Computed values

| Formula | Case | Method | Remark | Impurity segregation energy with respect to the substitutional position in bulk Ir (negative = attractive) [eV] |
|---|---|---|---|---|
| Mo segregated at the Σ9 (114)[1-10] symmetric tilt grain boundary in fcc Ir | substituting for Ir 3.1 Å from the boundary plane, one solute atom per 1.25 nm² | DFT (r2SCAN) | this method missed its lab check | -0.06 |